DFT results

[DFT-HSE06] SrAlSiH, (11-20) film, about 8 Å thick: theoretical minimum direct energy gap = 1.261 eV
[DFT-PBEsol] CaIrO3, (001)-oriented film, t ≈ 10 Å, outermost O atoms replaced with S: average nearest-neighbor distance ⟨d_NN⟩ = 2.049 angstrom, z_max − z_min of the atomic positions = 12.13 angstrom, substituent–host nearest-neighbor distance in the film = 2.166 angstrom
[DFT-PBEsol] Rb2CaZn2Se4 (C2/m), (010) surface, 8.2 Å film: theoretical band gap E_g = 1.2 eV
[DFT-PBEsol] Pd8Al2Sb (C2/m), (100) surface, 6.6 Å film: vacuum work function = 4.6 eV
[vdW-DF-C09] Au2Ag (Pnma, #62): theoretical band gap E_g = 0.0 eV
[vdW-DF-C09] NbAu4 (110) surface (I4/m, #87), 9.0-Å-thick slab: vacuum work function = 4.8 eV
[r²SCAN+D4] Mg2AgInS4 (Cm, #8): electron effective mass = 0.23 m0
[DFT-PBEsol] TiTa2 (110) surface (I4/mmm, #139), 7.0-Å-thick slab: surface formation energy = 2.3 J/m^2